Calculated properties

Calculations on N2H4 on the (110) surface of molybdenum precovered with 6.2 iodine atoms per nm² (A = 1.12 nm²) with rev-vdW-DF2 yield a minimum bond length from adsorbed-species nitrogen to surface molybdenum of 2.24 Å, an internal N-H bond length of the adsorbate of 1.03 Å and an intramolecular N–N bond length of the adsorbed species of 1.46 Å.